First-principles data

Q: What does HSE06 hybrid DFT give for a Ga interstitial (Ga$_{\mathrm{i}}$) in monoclinic IGZO (InGaZnO$_{4}$) [P2/m] (ordered cations, spin moment of 0 μB in the +3 charge state and 1 μB in the +2 charge state, with the +3 state in a metastable geometry) (remark: the same atoms are lower as another defect; one charge is never the lowest (negative U))?
A: The mass-weighted displacement ΔQ between the charge states (+3/+2) is 2.34 amu^½ Å and the largest displacement of an atom between the charge states (+3/+2) is 0.19 Å.

Task: estimate the CCSD(T)//ωB97X-D3(BJ) result for the gas-phase dissociative ionization e⁻ + BH2(OMe) → BH(OMe)⁺ + H + 2 e⁻ (remark: not checked against measurements).
Answer: thermochemical threshold energy at 0 K 10.76 eV

Q: What does r2SCAN+rVV10 give for the etch step (*Si)3SiH + F(g) → (*Si)3Si• + HF(g) (F• taking H) on Si(111) with a monolayer of H (one on each outermost Si atom) (computational cell spanning 1.15 nm² in the surface plane)?
A: The zero-point correction to the reaction energy (from the separated reactants to the separated products) is 0.04 eV.

Task: estimate the harmonic transition-state theory on optB88-vdW//rev-vdW-DF2 result for the reaction Ta((CH3)3CN)(N(CH3)2)2(NH3)* → Ta((CH3)3CN)(N(CH3)2)2(NH2)* + H* on N-terminated ε-TaN(10-11) (remark: the same calculation in rev-vdW-DF2 missed its lab check on barriers).
Answer: log10 of the forward rate constant in s⁻¹ (200 °C) 5.3, log10 of the forward rate constant in s⁻¹ (300 °C) 6.6, log10 of the forward rate constant in s⁻¹ (400 °C) 7.5 and log10 of the backward rate constant in s⁻¹ (300 °C, per site at unit coverages) -1.8

Q: What does HSE06 ΔSCF on r2SCAN+rVV10 geometries give for a Si atom (in a molecule with no bond to the surface; bonded to 3 O and C) of intact adsorbed (3-aminopropyl)triethoxysilane on amorphous SiO2 with 4.1 Si-CH3 per nm² (coverage 0.69 per nm²) (remark: not checked against measurements; one small patch, and a learned potential made the glass)?
A: The core-level Si 2p3/2 binding-energy shift (relative to Si bonded to 3 O and C in gaseous APTES) is -0.43 eV.

Q: What does RPBE give for the bcc Mo(110) / Y-terminated CrB-type YSi(010) junction (bottom-to-top order, 14:6 surface-cell match, maximum strain 1.2%, 6° twist between close-packed rows of successive crystals) (remark: the same calculation in r2SCAN missed its lab check; an idealized interface)?
A: The work of adhesion (between the lower Mo and the upper YSi) is 1.81 J/m².

Task: estimate the PBEsol on rescaled r2SCAN geometries result for a free-standing [110] nanowire (d = 0.83 nm) of cubic niobium (Nb) [Im-3m] (periodic cell containing 14 atoms) (remark: this method missed its lab check on elements' work functions).
Answer: work function 3.52 eV

Task: estimate the RPBE//r2SCAN+rVV10 result for the reaction O-H* + SiMe2(NMe2)2 → O-SiMe2(NMe2)* + HNMe2 (first ligand exchange) on hydroxylated m-HfO$_{2}$(-111) (2.3 terminal OH nm⁻², 2.3 bridging OH nm⁻²) (cell cross-section 1.31 nm² parallel to the surface) (remark: not checked against measurements).
Answer: adsorption energy before reaction (negative if bound) 0.77 eV and reaction energy (from the separated reactants to the separated products, at the best site found) -0.39 eV

Q: What does B2GP-PLYP-D3(BJ)//ωB97X-D3(BJ) give for the gas-phase dissociation SiH2(nBu) → SiH(nBu) + H (remark: not checked against measurements)?
A: The bond dissociation energy at 0 K is 2.88 eV.

Task: estimate the HSE06 hybrid DFT result for F at an interstitial site (F$_{\mathrm{i}}$) in germanium-I (defect charge of -1).
Answer: distance from F to Ge (the 4 nearest Ge) 2.42 Å, stretching force constant between F and Ge (the 4 nearest Ge) -0.3 eV/Å², distance from F to Ge (the 5th to 10th nearest Ge) 2.86 Å and stretching force constant between F and Ge (the 5th to 10th nearest Ge) 0.7 eV/Å²

Task: estimate the ωB97M(2)//PBE0-D3(BJ) result for the gas-phase reaction Ir(dmamp)3 → Ir(dmamp)2 + dmamp (dmamp: 1-dimethylamino-2-methyl-2-propoxo) (remark: not checked against measurements; the functionals disagree widely).
Answer: bond dissociation enthalpy at 298 K 233.1 kJ/mol

Q: What does r2SCAN on r2SCAN+rVV10 geometries give for the reaction Si-C + H2 → Si-H + H-C of one molecule with one Si-C bond in organosilicate glass (SiCOH) with 25% of the bridging O atoms replaced by CH$_{2}$ (Si$_{32}$C$_{16}$O$_{48}$H$_{32}$ supercell) (representative scissile bond of 1.88 Å, attacked Si center bearing 2 O and 2 C, departing C bearing 2 H and 2 Si, angled 107°, 108° and 118° from that bond) (remark: barely checked against measurements; the glass is a bond-switching model; other bonds change too; probably about 0.2 eV too low, to judge by coupled cluster on molecules)?
A: The transition-state energy (relative to the free gas and the empty glass) is 3.01 eV and the activation barrier (from the molecule's lowest state beside the bond) is 3.03 eV.

Task: estimate the PBEsol ΔSCF on r2SCAN+rVV10 geometries result for an Al atom (bonded to 3 C, and to Si and Ti of the surface) of intact adsorbed AlEt3 on clean (001)-oriented C54 TiSi$_{2}$ surface (adsorption density 0.64 nm⁻²) (remark: its lab check passed, but had no case like this; the thin slab distorts; the surface is metastable, as it has a lower form; its calibration, in a metal, may not carry over).
Answer: core-level Al 2p3/2 binding energy (from the Fermi level, calibrated to one measured line) 72.35 eV

Task: estimate the rev-vdW-DF2 result for CF$_{3}$C(O)O/Ir(211) (remark: this method missed its lab check).
Answer: formation energy (against H2O(g), CH4(g), HF(g) and H2(g)) 3.09 eV

Task: estimate the r2SCAN + Landauer transport result for two hcp ruthenium(0001) electrodes joined by 3.5 silicon atoms per square nanometre (bottom layer named first, in-plane close-packed directions parallel) (remark: this method missed its lab check on sharp joins of pure metals; an idealized interface).
Answer: specific resistance 0.453 fΩ m², mean electron reflection probability 43.5 % and Landauer conductance per area 0.9597 ×10¹⁵ S/m²

Q: What does ωB97X-D3(BJ) give for the reactant-side complex in the vapor-phase MoOF$_{4}$ + Si(OH)(CH$_{3}$)(OSiH$_{3}$)$_{2}$ reaction producing Mo(OSi(CH$_{3}$)(OSiH$_{3}$)$_{2}$)(OH)F$_{4}$ (singlet; second reactant: a molecular model of a silanol beside a methyl; surface modeled: a low-k organosilicate)?
A: The entropy at 298 K and 1 bar relative to the separated reactants is -178.7 J/(mol K) and the total Hirshfeld charge on the first reactant's atoms is -0.10 e.

Q: What does r2SCAN meta-GGA give for an O atom (bonded to 3 In and 1 Zn; 2.87 Å from the defect) at an O vacancy holding one H (charge +1; as H on metal; the missing O was bonded to 2 In and 2 Zn; nearest metals Zn at 1.9 Å, In at 2.1 Å, In at 2.3 Å, Zn at 2.9 Å and Zn at 3.5 Å) in In-Zn-O in the amorphous phase (In:Zn at. ratio 1:2) (remark: not checked against measurements; a learned potential made the glass; without the cell's charged background, about 0.2 eV higher per unit of positive charge; with the core hole its sign may differ)?
A: The initial-state O 1s binding-energy shift (relative to its element's mean in the defect-free film) is 0.05 eV and the initial-state O 1s binding-energy shift (relative to the same atom without the defect) is 0.14 eV.

Task: estimate the B3LYP-D4/C-PCM result for the intermediate in the aqueous cleavage of the Si-H bond of Si(SiH3)3-H (a cluster model of silicon) by HF2⁻ with NH4⁺ (3 further explicit waters, etchant at 1 mol/L, its parts already together, associative path; at this point: adduct).
Answer: Si-H distance (bond to the leaving group) 1.491 Å, Si-F distance (new bond) 1.929 Å and angle between the new bond and the bond to the leaving group 86 degrees

Q: What does optB88-vdW//rev-vdW-DF2 give for SiHCl3 adsorbed on Si-terminated Mo5Si3(110) (remark: the same calculation in rev-vdW-DF2 missed its lab check)?
A: The adsorption energy (negative if bound) is -0.47 eV and the formation energy (against HCl(g), SiH4(g) and H2(g)) is -2.97 eV.

Task: estimate the optB88-vdW//rev-vdW-DF2 result for the reaction SiCl3OC(CH3)(CHC(CH3)(O))* → SiCl2OC(CH3)(CHC(CH3)(O))* + Cl* on Ni/Si-terminated NiSi(111) (remark: the same calculation in rev-vdW-DF2 missed its lab check; the saddle is mainly another motion than the bond's breaking).
Answer: energy of the transition state relative to the gas-phase reactant -1.28 eV

Q: What does HSE06 on r2SCAN geometries give for an O atom (bonded to 1 In, 1 Ga and 2 Zn; 2.90 Å from the defect) (the lower in coupling of 2 such) at an O vacancy (charge 0; the missing O was bonded to 1 In, 1 Ga and 1 Zn; nearest metals Ga at 1.5 Å, Zn at 1.6 Å, In at 2.2 Å, Zn at 3.3 Å and Zn at 3.4 Å) in amorphous In-Ga-Zn oxide (In:Ga:Zn = 2:1:2) (remark: such values missed their lab check; a learned potential made the glass)?
A: The quadrupole coupling C_Q of ¹⁷O is 2.03 MHz.

Task: estimate the HSEsol result for La on Zr's site in ZrSiO4 [I41/amd] (in its lowest form at each charge) (remark: not checked against measurements).
Answer: transition level above valence band (+1/0) 0.12 eV, pressure coefficient of the transition level's height above the valence band (+1/0) -2 meV/GPa and pressure coefficient of the transition level's depth below the conduction band (+1/0) 27 meV/GPa

Q: What does scalar-relativistic Hartree-Fock give for the K + As system (two neutral atoms in free space) (lowest electronic state found, head-on collision, vs. center-of-mass energy) (remark: not checked against measurements)?
A: The distance of closest approach (at 1 eV) is 2.439 Å, the distance of closest approach (at 3 eV) is 2.146 Å, the distance of closest approach (at 10 eV) is 1.692 Å, the distance of closest approach (at 30 eV) is 1.354 Å, the distance of closest approach (at 100 eV) is 1.042 Å and the distance of closest approach (at 300 eV) is 0.764 Å.

Task: estimate the optB88-vdW//rev-vdW-DF2 result for O$_{2}$ on the (111) surface of rhodium precovered with 4.0 chlorine atoms per nm² (1.01 nm² of surface per periodic cell) (remark: the same calculation in rev-vdW-DF2 missed its lab check on clean surfaces).
Answer: adsorption energy (negative if bound) -1.59 eV

Q: What does HSE06 hybrid DFT give for a Si vacancy (V$_{\mathrm{Si}}$) in β-silicon nitride (global-minimum configuration found for each charge state) (remark: the supercell may bias an open shell's anisotropy; not checked against measurements)?
A: The lowest principal value of the elastic dipole (positive if it expands the crystal) (charge -1, Fermi level at the valence band top) is -10.6 eV, the middle principal value of the elastic dipole (positive if it expands the crystal) (charge -1, Fermi level at the valence band top) is 0.7 eV and the highest principal value of the elastic dipole (positive if it expands the crystal) (charge -1, Fermi level at the valence band top) is 3.5 eV.

Task: estimate the r2SCAN meta-GGA result for a Zn atom (bonded to 5 O; to 4 O without the defect; 3.42 Å from the defect) at an O vacancy (charge +2; the missing O was bonded to 1 In and 2 Ga; nearest metals Ga at 2.3 Å, In at 2.3 Å, Ga at 2.8 Å, Ga at 3.2 Å and Ga at 3.2 Å) in amorphous oxide with a metal composition of In:Ga:Zn = 1:3:2 (remark: such values missed their lab check; a learned potential made the glass).
Answer: quadrupole coupling C_Q of ⁶⁷Zn 17.7 MHz and field-gradient asymmetry η 0.56

Q: What does rev-vdW-DF2 give for Nb_Mo point defect in suspended monolayer 2H-MoS$_{2}$ (remark: such values missed their lab check)?
A: The transition level above valence band (+1/0) is -0.28 eV, the transition level below conduction band (+1/0) is 2.00 eV, the transition level relative to the vacuum level (+1/0) is -6.44 eV, the transition level above valence band (0/-1) is 0.49 eV, the transition level below conduction band (0/-1) is 1.24 eV and the transition level relative to the vacuum level (0/-1) is -5.67 eV.

Task: estimate the ωB97X-D3(BJ) result for gaseous GaCl(OMe) (name: chloro(methoxo)gallium).
Answer: Ga-Cl distance 2.158 Å, Ga-O distance 1.789 Å and Cl-Ga-O angle 114 degrees

Task: estimate the r2SCAN with HSE06 band edges result for Co on Ti's site in cubic SrTiO3 [Pm-3m] (remark: not converged with the cell's size; less sure for a partly filled d or f shell; a charge may not be stable; the host's gap is unsure; this method missed its lab check).
Answer: transition level above valence band (-2/-3) 3.22 eV and transition level below conduction band (-2/-3) 0.11 eV

Task: estimate the HISS result for a Pt atom occupying a Hf lattice site (Pt$_{\mathrm{Hf}}$) in monoclinic HZO (HfZrO$_{4}$) [Pc] (total spin moment of 1 μB in the +1 charge state and 0 μB in the 0 charge state) (remark: such values missed their lab check).
Answer: relaxation energy (charge +1, from the geometry of charge 0) 1.13 eV, Huang Rhys factor (charge +1, from the geometry of charge 0) 34, effective phonon energy (charge +1, along the +1/0 configuration coordinate) 28 meV, relaxation energy (charge 0, from the geometry of charge +1) 1.16 eV, Huang Rhys factor (charge 0, from the geometry of charge +1) 32 and effective phonon energy (charge 0, along the +1/0 configuration coordinate) 31 meV

Q: What does r2SCAN meta-GGA give for dissolved Cu in NbC [Fm-3m] (rich limits set by the pure elements or spontaneous vacancies, ignoring other compounds) (remark: this method missed its lab check; this route is in doubt)?
A: The equilibrium activation energy of diffusion by Nb vacancies, from its most stable site (Nb-rich) is 7.40 eV, the equilibrium activation energy of diffusion by C vacancies, from its most stable site (Nb-rich) is 2.69 eV, the equilibrium activation energy of diffusion by Nb vacancies, from its most stable site (C-rich) is 7.21 eV and the equilibrium activation energy of diffusion by C vacancies, from its most stable site (C-rich) is 2.75 eV.

Task: estimate the ωB97X-D3(BJ) result for gaseous RuCpEt(CO) (name: carbonyl(cyclopentadienyl)(ethyl)ruthenium).
Answer: shortest Ru-C distance (center to ligand) 1.859 Å, longest Ru-C distance (center to ligand) 2.239 Å, C-Ru-C angle 91 degrees, smallest C-Ru-Cp angle 128 degrees and largest C-Ru-Cp angle 129 degrees